Computed values

PBEsol+DMFT run on VPtGe (P21/m, No. 11) finished: maximum PM-phase persistent d-shell moment = 0.211 μB, instantaneous d-shell moment (maximum over sites) = 1.855 μB, quasiparticle mass enhancement = 1.245